Calculated properties

At the DFT (r2SCAN) level, interstitial hydrogen near the SiO<sub>2</sub>/Si(111) heterointerface (9.0 Å into the Si from interface 2, bonded to 2 Si at charge +1, bonded to 1 Si at charge -1) (remark: one site in one model; the same calculation in HSE06 missed its lab check) shows a transition level above valence band of Si (+1/-1) of 0.58 eV.

According to hybrid DFT (HSE06), interstitial H near the interfaces of the Si(001)/SiO<sub>2</sub>/HfO<sub>2</sub> stack (SiO<sub>2</sub>/Si(001) interface 1 (upper Si face), 0.2 Å into the a-SiO<sub>2</sub>, bound to 2 Si in the +1 charge state and 1 Si in the -1 state) (remark: one site in one model; a metastable level; its depth differs with its charge; this method missed its lab check) has a transition level above valence band of Si (+1/0) of 0.79 eV, a transition level below conduction band of Si (+1/0) of 0.34 eV, a transition level above valence band of amorphous SiO2 (+1/0) of 4.73 eV, a transition level below conduction band of amorphous SiO2 (+1/0) of 2.74 eV, a transition level above valence band of amorphous HfO2 (+1/0) of 3.99 eV and a transition level below conduction band of amorphous HfO2 (+1/0) of 1.57 eV.

According to HISS, interstitial hydrogen near the HfO<sub>2</sub>/Si(001) heterointerface (7.9 Å into the Si from interface 2, the lower (001) face of Si against HfO2, bonded to 2 Si at charge +1, bonded to 1 Si at charge -1) (remark: one site in one model; its depth differs with its charge; the same calculation in HSE06 missed its lab check) has a transition level above valence band of Si (+1/-1) of 1.11 eV.

At the HISS level, a two-Si-backed N dangling-bond trap near the Si<sub>3</sub>N<sub>4</sub>-on-Si(111) interface (3.1 Å from interface 2 on the amorphous Si<sub>3</sub>N<sub>4</sub> side) (remark: one site in one model; one charge is only metastable; the glass itself may hold the carrier; the same calculation in HSE06 missed its lab check) shows a transition level above valence band of Si (0/-1) of -0.48 eV.

According to hybrid DFT (HSE06), missing N atom near the interface of a Si<sub>4</sub>O<sub>5</sub>N<sub>2</sub> film on Si(001) (interface 1, depth 3.4 Å into a-Si<sub>4</sub>O<sub>5</sub>N<sub>2</sub>, 3 silicon neighbors) (remark: one site in one model; this method missed its lab check) has a transition level above valence band of Si (0/-1) of 1.07 eV, a transition level below conduction band of Si (0/-1) of 0.05 eV, a transition level above valence band of amorphous Si4O5N2 (0/-1) of 3.46 eV and a transition level below conduction band of amorphous Si4O5N2 (0/-1) of 2.54 eV.